First-principles data

Q: What does LDA give for YbFe2Ge2 in I4/mmm (spins ferromagnetic)?
A: The average DOS within approximately ±0.4 eV of the Fermi level is 2.487 states/eV per atom, the degree of spin polarisation around EF is -17.34 % and the max. atomic spin moment ms is 1.564 μB.

Q: What does r²SCAN give for Rb4IrS4 in C2/m (remark: not the ground state)?
A: The total magnetic moment per atom is 0.3 μB per atom.

Task: estimate the r²SCAN result for Ag2ZnIn2S5 in Cm.
Answer: volume 23 Å^3/atom

Task: estimate the GGA-PBEsol result for V₂CrMn in P4/mmm.
Answer: Debye temperature from elastic constants 566.0 K

Q: What does r²SCAN give for Ni₂AgSn₆ in C2/m ((001)-plane biaxial strain: -0.75%)?
A: The unit-cell edge length a is 12.84 Å, the b-axis length is 4.157 Å, the cell length c is 9.161 Å, the theoretical density is 8.061 g/cc, the avg. NN distance rNN is 2.673 Å and the shortest Ni–neighbor distance in the first coordination shell is 2.629 Å.

Q: What does HISS give for KPF₆ in R3̄ (+1.8% [0001]/[112̄0] shear strain) (remark: doubtful: the cell may not be fully relaxed)?
A: The calculated minimum direct energy gap is 11.42 eV and the directionally averaged hole effective mass (harmonic mean) is 5.865 mₑ.

Q: What does r²SCAN give for SrMnO3 in R-3c (no spin)?
A: The average DOS within approximately ±0.2 eV of the Fermi level is 1.143 states/eV per atom.

Q: What does MACE-MPA-0 (machine-learned potential) give for CdSnSi₂O₆ in R3̄ (remark: doubtful: it includes the strain energy of another functional's geometry)?
A: The ΔHf is -2.1 eV per atom.

Q: What does r²SCAN give for MgGa₂SiO₆ in R3?
A: The directionally averaged hole effective mass (harmonic mean) is 1.794 mₑ and the median photon energy hν for optical transitions is 12.22 eV.

Q: What does HSE06 give for CsK₃S₂ in Ibam?
A: The volume is 37 Å^3/atom.

Q: What does GGA-PBEsol give for Ba₂LaAu in Pmmn?
A: The volume is 42 Å^3/atom.

Task: estimate the SOGGA11 result for NiCo₄Ga₃ in P4/mmm.
Answer: average DOS within approximately ±0.2 eV of the Fermi level 0.964 states/eV per atom, degree of spin polarisation around EF -47.57 % and max. atomic spin moment ms 0.977 μB

Task: estimate the LDA result for Hf3TaCu4 in P4/mmm.
Answer: average DOS within approximately ±0.2 eV of the Fermi level 1.142 states/eV per atom

Task: estimate the HSE06 result for RaSrSTe in R3m.
Answer: theoretical density 5.370 g/cc, avg. NN distance rNN 3.231 Å, unit-cell edge length a 4.674 Å, cell length c 23.21 Å and ⟨dNN⟩ (Ra site, 6-fold coordination) 3.411 Å

Q: What does LDA give for MoIrRh₃Ni₃ in P4̄m2?
A: The volume is 12 Å^3/atom.

Q: What does HSE06+D3 give for C₂H₆Hg in P2₁/c?
A: The calculated minimum direct energy gap is 5.322 eV.

Task: estimate the HSE06+D3 result for In₂Si₄O₁₁ in P1̄.
Answer: theoretical density 3.405 g/cc, avg. NN distance rNN 1.674 Å, unit-cell edge length a 5.362 Å, b-axis length 5.365 Å, cell length c 10.02 Å and ⟨dNN⟩ (In site, 5-fold coordination) 2.056 Å

Task: estimate the GGA-PBEsol result for V5ZnC2 in Immm.
Answer: Debye temperature from elastic constants 588.5 K

Task: estimate the optPBE-vdW result for half-Heusler HfIrSb.
Answer: volume 21 Å^3/atom

Task: estimate the mBEEF result for MoCr₅ in Cmmm.
Answer: calculated energy gap 0.0 eV

Task: estimate the GGA-PBEsol result for AuIn3Bi3 in I4mm (remark: doubtful).
Answer: average DOS within approximately ±0.2 eV of the Fermi level 0.462 states/eV per atom

Q: What does rev-vdW-DF2 give for alpha-KrF2 in I4/mmm (remark: doubtful)?
A: The directionally averaged hole effective mass (harmonic mean) is 3.393 mₑ.

Q: What does r²SCAN give for Y₂Ni₃MnGe₄ in P4̄m2?
A: The unit-cell edge length a is 4.034 Å, the cell length c is 10.02 Å, the theoretical density is 7.123 g/cc, the avg. NN distance rNN is 2.520 Å, the shortest Y–neighbor distance in the first coordination shell is 3.075 Å and the d_max from Y to its first coordination shell is 3.280 Å.

Q: What does GGA-PBEsol give for Ag₃PrBi₂ in P3̄m1?
A: The theoretical density is 10.39 g/cc, the avg. NN distance rNN is 2.940 Å, the unit-cell edge length a is 4.709 Å, the cell length c is 7.342 Å and the average distance from the Ag site to the atoms in its nearest-neighbour shell is 3.015 Å.